cubic Mo (molybdenum) in Im-3m, No. 229, pair of boron and nitrogen interstitials, 108-site supercell, pair separation 2.45 Å, 1 common host neighbor, B coordinated by 6 Mo and N by 4 Mo by PBEsol on rescaled r2SCAN geometries (remark: not checked against measurements; the interaction reaches far, so further shells and periodic images may matter) → pair binding energy (positive when binding is favorable) -0.494 eV